Calculated properties

* methylated a-SiO2 representing SiOCH, with surface densities of 2.8 nm⁻² for Si-CH3 and 1.4 nm⁻² for OH, reaction O-H* + AlMe2(OiPr) → O-AlMe(OiPr)* + CH4 (AlMe2(OiPr) = isopropoxodimethylaluminium), 1.45 nm² cell: r2SCAN+rVV10 (remark: one patch of a glass that a learned potential made; the slab may have a lower form) Bader partial charge on the reacting O atom in the transition-state structure -1.57 e, Bader partial charge on the reacting H atom in the transition-state structure 0.54 e, Bader partial charge on the reacting Al atom in the transition-state structure 2.48 e, Bader partial charge on the reacting C atom in the transition-state structure -0.69 e
* a-HfO2 surface covered with fluorine at 6.7 atoms/nm², reaction aniline → NHPh* + H* (by N-H scission), 1.19 nm² cell: r2SCAN+rVV10 (remark: one patch of a glass that a learned potential made; the slab has a lower form) Bader partial charge on the reacting O atom in the transition-state structure -1.33 e, Bader partial charge on the reacting Hf atom in the transition-state structure 2.72 e, Bader partial charge on the reacting N atom in the transition-state structure -1.28 e, Bader partial charge on the reacting H atom in the transition-state structure 0.55 e